DFT results

DFT-r2SCAN run on initially bare Si(100), with buckled dimers (p(2×2)), then modified (added Cl: 6.8 per nm²), recoil ejection of Cl from the surface, kick along the outward normal to the Cl atom, which has 1 Cl-Si bond to the surface and is outermost, 1.18 nm² cell at 0 K (remark: this method missed its lab check on differences between elements' cohesive energies) finished: unrelaxed removal energy of neutral Cl (all atoms fixed) = 4.07 eV